Computed values

MgB₂Se₄ in No. 87, on the lattice of MgB2S4 by DFT (r2SCAN) -> elastic stiffness coefficient c33 191.6 GPa, elastic stiffness coefficient c44 32.41 GPa, ν_VRH 0.301, longitudinal sound velocity vl (polycrystalline) 4.979 km s⁻¹, S-wave velocity of the polycrystalline material 2.655 km s⁻¹, elastic Debye temperature θD 340.8 K
Co₂VSi₂ in No. 139 by DFT (LDA) -> elastic stiffness coefficient c33 377.3 GPa, elastic stiffness coefficient c44 64.88 GPa, ν_VRH 0.325, longitudinal sound velocity vl (polycrystalline) 7.156 km s⁻¹, S-wave velocity of the polycrystalline material 3.641 km s⁻¹, elastic Debye temperature θD 534.7 K
Ru4PtGa5 in P4/mmm by hybrid DFT (HSE06) -> elastic stiffness coefficient c33 372.0 GPa, elastic stiffness coefficient c44 92.32 GPa, ν_VRH 0.312, longitudinal sound velocity vl (polycrystalline) 5.499 km s⁻¹, S-wave velocity of the polycrystalline material 2.875 km s⁻¹, elastic Debye temperature θD 400.7 K
ZnAlSbSe in R3m by WC -> elastic stiffness coefficient c33 101.9 GPa, elastic stiffness coefficient c44 22.88 GPa, ν_VRH 0.295, longitudinal sound velocity vl (polycrystalline) 4.397 km s⁻¹, S-wave velocity of the polycrystalline material 2.370 km s⁻¹, elastic Debye temperature θD 264.1 K
Ti5Ru4Al in P4/mmm by DFT (r2SCAN) -> elastic stiffness coefficient c33 264.3 GPa, elastic stiffness coefficient c44 98.65 GPa, ν_VRH 0.282, longitudinal sound velocity vl (polycrystalline) 6.609 km s⁻¹, S-wave velocity of the polycrystalline material 3.642 km s⁻¹, elastic Debye temperature θD 493.3 K
Ba₂PdTe in No. 166 by DFT (PBEsol) -> elastic stiffness coefficient c33 45.53 GPa, elastic stiffness coefficient c44 23.18 GPa, ν_VRH 0.284, longitudinal sound velocity vl (polycrystalline) 3.052 km s⁻¹, S-wave velocity of the polycrystalline material 1.675 km s⁻¹, elastic Debye temperature θD 166.0 K
B₂AsSb in No. 160 by SG4 -> elastic stiffness coefficient c33 291.7 GPa, elastic stiffness coefficient c44 90.09 GPa, ν_VRH 0.180, calculated Vickers hardness (empirical relation) 15.09 GPa, longitudinal sound velocity vl (polycrystalline) 6.645 km s⁻¹, S-wave velocity of the polycrystalline material 4.153 km s⁻¹
MgCdY6Zn4 in P4/mmm by DFT (PBEsol) -> elastic stiffness coefficient c33 75.74 GPa, elastic stiffness coefficient c44 46.84 GPa, ν_VRH 0.274, longitudinal sound velocity vl (polycrystalline) 4.276 km s⁻¹, S-wave velocity of the polycrystalline material 2.387 km s⁻¹, elastic Debye temperature θD 277.6 K
AgCo₂SbTe₄ in No. 121 by DFT (PBEsol) -> elastic stiffness coefficient c33 75.42 GPa, elastic stiffness coefficient c44 1.93 GPa, ν_VRH 0.459
TaRu₄Al₃ in No. 123 by hybrid DFT (HSE06) -> elastic stiffness coefficient c33 454.5 GPa, elastic stiffness coefficient c44 112.8 GPa, ν_VRH 0.269, longitudinal sound velocity vl (polycrystalline) 6.489 km s⁻¹, S-wave velocity of the polycrystalline material 3.647 km s⁻¹, elastic Debye temperature θD 504.3 K
HgGeTeO6 in P312 by DFT (r2SCAN) -> elastic stiffness coefficient c33 141.7 GPa, elastic stiffness coefficient c44 18.24 GPa, ν_VRH 0.362, longitudinal sound velocity vl (polycrystalline) 5.038 km s⁻¹, S-wave velocity of the polycrystalline material 2.341 km s⁻¹, elastic Debye temperature θD 338.8 K
CsYS₂ in No. 194 by DFT (PBEsol) -> elastic stiffness coefficient c33 90.46 GPa, elastic stiffness coefficient c44 25.64 GPa, ν_VRH 0.253, longitudinal sound velocity vl (polycrystalline) 4.372 km s⁻¹, S-wave velocity of the polycrystalline material 2.514 km s⁻¹, elastic Debye temperature θD 274.2 K